| formula | space group | method | result | lab value |
|---|---|---|---|---|
| B2 LaMg | Pm-3m | PBEsol, Reuss's bound at 300 K | Reuss bulk modulus at 300 K by PBEsol 35 GPa | - |
| Ba2PbThO6 | R-3 | r2SCAN, averaged at 300 K | mean hole mass 1.08 mₑ | - |
| Na2(BF4)(BH4) | Amm2 | HSE06 hybrid DFT | calculated band gap 7.57 eV | - |
| alpha-AlF3 | R-3c | r2SCAN meta-GGA | formation energy -3.86 eV/atom | formation enthalpy -1510.4 kJ/mol (hexagonal, 298 K) |
| Ba3CN3 | P63/m | r2SCAN+rVV10 | volume 21.2 Å³/atom | - |
| Nb5B6 | Cmmm | r2SCAN meta-GGA | magnetic moment 0.00 μB/atom | - |
| Ga4P3HS | Pmn21 | r2SCAN+D4 | volume 20.3 Å³/atom | - |
| SrNb2O6 | P21/c | r2SCAN meta-GGA | static dielectric constant 32.0 | static permittivity 20.1 (ceramic, at microwave frequency) |